Calculations on TaWSi2C4 [P3m1, trigonal] with HSE06 (remark: without LO-TO splitting) yield an ω_max(Γ) of 843 cm-1.
Calculations on KAcSeTe [R3m, rhombohedral] with BEEF-vdW yield a lowest q = 0 optical phonon frequency ν_opt (minus sign if imaginary) of 76.70 cm-1.
With HSE06, we obtain for Y3TiN4 [Cmmm, orthorhombic] a computed band gap Eg of 0.00 eV.
With AM05, we obtain for Na3TaS2Se2 [Fmm2, orthorhombic] (remark: doubtful: it includes the strain energy of another functional's geometry) a ΔEf of -1.00 eV/atom.